DFT results

Compound	Symmetry	System	Functional	Remark	Result
tetragonal pentamolybdenum trisilicide	-	Si(2p) photoemission peak, reference: silicon, in space group 227	DFT (r2SCAN)	-	Fermi-referenced E$_{B}$ 99.19 eV; shift in binding energy 0.40 eV; initial-state CLS 0.51 eV; core-level shift due to final-state effects -0.11 eV
monoclinic LaBiO$_{2}$Se	No. 11	temperature: 600 K	DFT (r2SCAN)	-	median group velocity of heat-carrying phonons along the direction of lowest thermal conductivity 1.5 km/s; median τ$_{ph}$ (heat carriers, lowest-κ direction) 4.8 ps
monoclinic CaLaAl$_{3}$O$_{7}$	No. 4	-	DFT (r2SCAN)	signs depend on the cell's orientation	e$_{34}$ -0.02 C m⁻²; e$_{36}$ -0.78 C m⁻²
Dy3CuSnSe7	No. 173	-	DFT (r2SCAN)	-	Dy root mean square displacement (1D RMSD) at 0 K 0.039 angstrom; Cu root mean square displacement (1D RMSD) at 0 K 0.055 angstrom; Sn root mean square displacement (1D RMSD) at 0 K 0.038 angstrom; Se root mean square displacement (1D RMSD) at 0 K 0.044 angstrom